DFT results

formula & space group & system & functional & closest separation of the Rh atom pair [angstrom] \\
\hline
Ti2Ir13Rh & Amm2 & far pair & r2SCAN & 4.706 \\